First-principles data

At the PBE level, TiNiSi [F-43m] (uniaxial [111] strain of -0.8%) shows an energy relative to the unstrained structure of 0.819 meV atom⁻¹ and an axial stress under uniaxial loading (tensile positive) of -2.049 GPa.

According to MACE-MPA-0 (machine-learned potential), a 2D form of HfZrSnS<sub>6</sub> (in-plane ε<sub>xx</sub> = ε<sub>yy</sub> = -1.2%) has an energy relative to the unstrained structure of 3.322 meV atom⁻¹ and a mean in-plane stress (σ<sub>xx</sub> + σ<sub>yy</sub>)/2 (negative in compression) of -1.152 N/m.